P substituting for As in Y6MnAs2 (P31m) (1 in 6) was studied in PBEsol, where its electronic DOS in a window of about ±0.4 eV centered on the Fermi energy equals 0.945 states/eV per atom, its near-E_F spin polarization equals -3.90 %, its total magnetic moment per cell equals 0.382 Bohr magnetons and its maximum site-projected spin moment equals 2.049 Bohr magnetons.

Mg substituting for In in Ti2InN (P63/mmc) (1 in 8) was studied in r²SCAN, where its electronic DOS in a window of about ±0.4 eV centered on the Fermi energy equals 0.500 states/eV per atom.

Within r²SCAN, a (11-20) slab of rhombohedral RaRhF6 (R-3m, #166) (11.4 Å film) is found to have an average nearest-neighbour interatomic distance of 2.027 angstrom, a separation of the film's two opposite outermost atomic planes of 10.24 angstrom and a minimum nearest-neighbour distance of 1.877 angstrom.

Neutral Vac_Au in monoclinic La3Au2Cu4 (C2/m, #12) (27-atom cell) was studied in HSE06, where its electronic DOS in a window of about ±0.4 eV centered on the Fermi energy equals 0.582 states/eV per atom.

WMo4Ni (P-1) was studied in HISS, where its calculated VBM–CBM gap equals 0.00 eV.

Within TASK, Ge3C5 (Cm) is found to have a directionally averaged hole effective mass (harmonic mean) of 0.419 m0.

Within r2SCAN+D3(BJ), orthorhombic trivanadium heptaoxide (V3O7) (Pmmn, #59) is found to have a maximum site-projected spin moment of 0.633 Bohr magnetons.

Neutral Vac_O (site 1 of 4) in triclinic iron(III) phosphate (FePO4) (P-1, #2) (36-atom cell) was studied in PBEsol+DMFT, where its maximum dynamically screened moment of a d shell in the paramagnetic state equals 4.732 Bohr magnetons and its instantaneous d-shell moment (maximum over sites) equals 4.756 Bohr magnetons.

A (1 0 0) slab of orthorhombic Ca2LaIr (Pnma, #62) (7.5 Å film) was studied in HSE06 (remark: doubtful: it includes the strain energy of another functional's geometry), where its E_surf equals 0.66 J/m^2.

Within PET-OMat-S (machine-learned potential), Ru4RhNi (P3m1) is found to have a Voigt–Reuss–Hill shear modulus of 135.2 GPa, a VRH Young's modulus of 347.2 GPa, a single-crystal elastic constant C11 of 469.6 GPa, a single-crystal elastic constant C12 of 171.4 GPa, a single-crystal elastic constant C13 of 159.5 GPa and a single-crystal elastic constant C33 of 492.6 GPa.

Within HSE03, neutral Vac_Zr in cubic ZrRh2Cu (Fm-3m, #225) (32-atom cell) is found to have an electronic DOS in a window of about ±0.4 eV centered on the Fermi energy of 0.533 states/eV per atom.

triclinic potassium trichloride (KCl3) (P-1, #2) was studied in GW (G₀W₀@r2SCAN), where its calculated min. direct gap equals 5.396 eV.